Simulation summary

gaseous SbO2F⁺, doublet, cation of: fluorodioxoantimony
functional: ωB97X-D3(BJ)
length of the shortest bond between central Sb and ligand O: 1.763 Å
maximum centre-to-ligand Sb–O distance: 1.913 Å
distance between Sb and F: 1.832 Å
smallest F–Sb–O valence angle: 98 degrees
largest F–Sb–O bond angle: 127 degrees
angle subtended at Sb by two O atoms: 136 degrees